DFT results

Compound; Symmetry; Method; C_abs/V of a small sphere in water (400–700 nm) [μm²/μm³]; C_abs/V of a small sphere in water (700–1350 nm) [μm²/μm³]
MgRhIrSi; F-43m; DFT (r2SCAN); 16; 6.3
tetragonal Fe2PtCu; I4/mmm; DFT (r2SCAN); 17; 4.6
hexagonal Sr2Ag7Al12; P-6; DFT (r2SCAN); 11; 4.0
monoclinic Au5Al; C2/m; DFT (r2SCAN); 26; 2.3
tetragonal LaScTaIr2; I-4m2; DFT (r2SCAN); 14; 5.4
Ni2PtSi; P4/mmm; DFT (r2SCAN); 13; 2.0
orthorhombic BaGa2; Imma; DFT (r2SCAN); 10; 3.1
tetragonal La2CoInBi; P4/mmm; r2SCAN+rVV10; 12; 3.8
Pt7Zn12; Pbam; DFT (r2SCAN); 20; 6.7
monoclinic Pt5Si; C2/m; DFT (r2SCAN); 16; 3.7
tetragonal W3Cr2; P4/mmm; DFT (r2SCAN); 8.9; 3.6
hexagonal La2NiAs2; P6_3/mmc; DFT (r2SCAN); 14; 4.2